CrIrF6 [R-3] | r²SCAN+U | magnetic moment per atom 0.38 μ_B/atom
Ba2FeUO6 [Fm-3m] | r²SCAN+U | magnetic moment per atom 0.60 μ_B/atom
Li2CeYSe4 [P2/m] | r²SCAN | magnetic moment per atom 0.12 μ_B/atom
Fr2RhO3 [Cmcm] | r²SCAN+rVV10 | magnetic moment per atom 0.00 μ_B/atom
KPaPuS4 [Imma] | r²SCAN+rVV10 | magnetic moment per atom 0.86 μ_B/atom
In2CrF6 [P-1] | r²SCAN+U | magnetic moment per atom 0.00 μ_B/atom
Ti2Cr4Si5 [Ibam] | r²SCAN | magnetic moment per atom 0.00 μ_B/atom
denningite-type MnTe2O5 | r²SCAN+U | magnetic moment per atom 0.00 μ_B/atom